At the r2SCAN ΔSCF on r2SCAN+rVV10 geometries level, a surface Ir atom (bonded to 9 Ir, and to Cl and Si of the adsorbate; 0.1 Å above the adsorbate-free surface's top heavy atom) beside reacted Si2Cl6 (split into Cl2Si (on Ir), Cl3Si (on Ir) and Cl (on Ir)) on bare Ir(111) (coverage 0.98 per nm²) (remark: its lab check passed, but had no case like this; other products may be lower) shows a core-level Ir 4f7/2 binding energy (from the Fermi level, calibrated to one measured line) of 60.47 eV, a core-level Ir 4f7/2 binding-energy shift (relative to the substrate's own line) of -0.34 eV, an initial-state part of the Ir 4f7/2 shift (relative to the substrate's own line) of -0.36 eV and a final-state (screening) part of the Ir 4f7/2 shift (relative to the substrate's own line) of 0.02 eV.